Simulation summary

| crystal | case | theory | remark | log₁₀ of the barrier-crossing rate (s⁻¹ per free site) from the gas phase at 25 °C and 1 Torr | log₁₀ of the barrier-crossing rate (s⁻¹ per free site) from the gas phase at 250 °C and 1 Torr | log₁₀ of the barrier-crossing rate (s⁻¹ per free site) from the gas phase at 600 °C and 1 Torr | log₁₀ of the surface reaction rate constant k (s⁻¹) from the adsorbed state at 25 °C | log₁₀ of the surface reaction rate constant k (s⁻¹) from the adsorbed state at 250 °C | log₁₀ of the surface reaction rate constant k (s⁻¹) from the adsorbed state at 600 °C |
|---|---|---|---|---|---|---|---|---|---|
| amorphous SiO2 with 4.1 × 10¹⁴ F atoms/cm² | etch step (*O)SiF3 + CHF3(g) → *OCHF2 + SiF4(g) (CHF3 breaking the last Si-O back bond; once the site has reacted with 2 HF), at the silicon atom originally bound to fluorine at 1.56, 1.57 and 1.57 Å and to oxygen at 1.60 Å, with the 1.60 Å bond being cleaved, 1.45 nm² slab model | transition-state theory on HSE06-D3(BJ)//r²SCAN+rVV10 with a CCSD(T) cluster correction | r2SCAN+rVV10 missed its lab check on barriers; a lower path may exist; one patch of a glass that a learned potential made; one site of one small amorphous model; the surface is metastable, as it has a lower form | -52.3 | -29.5 | -17.1 | -45.4 | -21.2 | -8.3 |